Calculated properties

Task: estimate the HSE06 result for C on N's site next to Si on B's site in BN in F-43m (charge +1, spin 1/2, about C3v symmetry) (remark: probably depends on the cell's size).
Answer: net spin on all the B atoms 0.03 electrons, net spin on all the C atoms 0.26 electrons, net spin on all the N atoms 0.65 electrons and net spin on all the Si atoms 0.06 electrons